First-principles data

monoclinic CuCl3 (C2/m, no. 12), -3.6% uniaxial strain along [001]; r²SCAN+D4; average volume per atom 21.4 Å3/atom
orthorhombic ZrAuInSn (Pmmm, no. 47); PBEsol; average volume per atom 20.3 Å3/atom
cubic HfZr3CN3 (Pm-3m, no. 221); LDA; average volume per atom 11.7 Å3/atom
Hf2PtAl3 (Cmmm); r²SCAN+SOC; average volume per atom 17.1 Å3/atom